With r2SCAN meta-GGA, we obtain for Ta6Nb5W (Immm) an ε_2 at 0.5 eV excluding the intraband (Drude) term of 40, an ε_2 at 0.75 eV excluding the intraband (Drude) term of 13, an ε_2 at 1 eV excluding the intraband (Drude) term of 8.4, an ε_2 at 1.25 eV excluding the intraband (Drude) term of 8.4, an ε_2 at 1.5 eV excluding the intraband (Drude) term of 9.8 and an ε_2 at 2 eV excluding the intraband (Drude) term of 11.
Calculations on Rh3Ge (I4/mcm) with r2SCAN meta-GGA yield an ε_2 at 0.5 eV excluding the intraband (Drude) term of 94, an ε_2 at 0.75 eV excluding the intraband (Drude) term of 66, an ε_2 at 1 eV excluding the intraband (Drude) term of 64, an ε_2 at 1.25 eV excluding the intraband (Drude) term of 50, an ε_2 at 1.5 eV excluding the intraband (Drude) term of 42 and an ε_2 at 2 eV excluding the intraband (Drude) term of 35.
Calculations on Mg3 Rh4 W1 (I4/mmm, No. 139) with r2SCAN meta-GGA yield an ε_2 at 0.5 eV excluding the intraband (Drude) term of 55, an ε_2 at 0.75 eV excluding the intraband (Drude) term of 45, an ε_2 at 1 eV excluding the intraband (Drude) term of 38, an ε_2 at 1.25 eV excluding the intraband (Drude) term of 34, an ε_2 at 1.5 eV excluding the intraband (Drude) term of 30 and an ε_2 at 2 eV excluding the intraband (Drude) term of 23.
Calculations on B1 Ba1 Ru2 Sn2 (P4/mmm, No. 123) with r2SCAN meta-GGA yield an ε_2 at 3 eV excluding the intraband (Drude) term of 14 and an ε_2 at 5 eV excluding the intraband (Drude) term of 6.9.
With r2SCAN meta-GGA, we obtain for N1 Pd2 Zr4 (Fd-3m, No. 227) an ε_2 at 0.5 eV excluding the intraband (Drude) term of 62, an ε_2 at 0.75 eV excluding the intraband (Drude) term of 50, an ε_2 at 1 eV excluding the intraband (Drude) term of 32, an ε_2 at 1.25 eV excluding the intraband (Drude) term of 30, an ε_2 at 1.5 eV excluding the intraband (Drude) term of 23 and an ε_2 at 2 eV excluding the intraband (Drude) term of 15.
Calculations on In8 Li4 Sr1 (I4/mmm, No. 139) with r2SCAN meta-GGA yield an ε_2 at 3 eV excluding the intraband (Drude) term of 11 and an ε_2 at 5 eV excluding the intraband (Drude) term of 2.6.
With r2SCAN meta-GGA, we obtain for La1 Pd1 Y1 Zn1 (Amm2, No. 38) an ε_2 at 3 eV excluding the intraband (Drude) term of 7.1 and an ε_2 at 5 eV excluding the intraband (Drude) term of 5.3.
With r2SCAN meta-GGA, we obtain for Sc3Au (Immm) an ε_2 at 0.5 eV excluding the intraband (Drude) term of 53, an ε_2 at 0.75 eV excluding the intraband (Drude) term of 51, an ε_2 at 1 eV excluding the intraband (Drude) term of 35, an ε_2 at 1.25 eV excluding the intraband (Drude) term of 22, an ε_2 at 1.5 eV excluding the intraband (Drude) term of 18 and an ε_2 at 2 eV excluding the intraband (Drude) term of 13.
Calculations on Pd2 Te3 Ti1 (P21/m, No. 11) with r²SCAN+rVV10 yield an ε_2 at 0.5 eV excluding the intraband (Drude) term of 42, an ε_2 at 0.75 eV excluding the intraband (Drude) term of 22, an ε_2 at 1 eV excluding the intraband (Drude) term of 14, an ε_2 at 1.25 eV excluding the intraband (Drude) term of 10, an ε_2 at 1.5 eV excluding the intraband (Drude) term of 9.9 and an ε_2 at 2 eV excluding the intraband (Drude) term of 14.
Calculations on Au1 Hf2 N1 V1 (P4/mmm, No. 123) with r2SCAN meta-GGA yield an ε_2 at 3 eV excluding the intraband (Drude) term of 13 and an ε_2 at 5 eV excluding the intraband (Drude) term of 7.6.
Calculations on Ti3PdO (I4/mcm) with r2SCAN meta-GGA yield an ε_2 at 3 eV excluding the intraband (Drude) term of 14 and an ε_2 at 5 eV excluding the intraband (Drude) term of 9.2.
Calculations on Rh1 Te6 Ti3 (R-3, No. 148) with r2SCAN meta-GGA yield an ε_2 at 0.5 eV excluding the intraband (Drude) term of 56, an ε_2 at 0.75 eV excluding the intraband (Drude) term of 38, an ε_2 at 1 eV excluding the intraband (Drude) term of 19, an ε_2 at 1.25 eV excluding the intraband (Drude) term of 17, an ε_2 at 1.5 eV excluding the intraband (Drude) term of 19 and an ε_2 at 2 eV excluding the intraband (Drude) term of 14.
Calculations on Ca3Au4In2Ga2 (P-3m1) with r2SCAN meta-GGA yield an ε_2 at 0.5 eV excluding the intraband (Drude) term of 63, an ε_2 at 0.75 eV excluding the intraband (Drude) term of 31, an ε_2 at 1 eV excluding the intraband (Drude) term of 19, an ε_2 at 1.25 eV excluding the intraband (Drude) term of 19, an ε_2 at 1.5 eV excluding the intraband (Drude) term of 23 and an ε_2 at 2 eV excluding the intraband (Drude) term of 19.
With r2SCAN meta-GGA, we obtain for Au3 O12 Sc4 Sr1 (Im-3, No. 204) an ε_2 at 3 eV excluding the intraband (Drude) term of 2.4 and an ε_2 at 5 eV excluding the intraband (Drude) term of 7.3.
With r2SCAN meta-GGA, we obtain for In1 Pd2 Sc2 (P4/mbm, No. 127) an ε_2 at 3 eV excluding the intraband (Drude) term of 11 and an ε_2 at 5 eV excluding the intraband (Drude) term of 9.3.
With r2SCAN meta-GGA, we obtain for Sr2PtAg (Amm2) an ε_2 at 3 eV excluding the intraband (Drude) term of 7.3 and an ε_2 at 5 eV excluding the intraband (Drude) term of 3.0.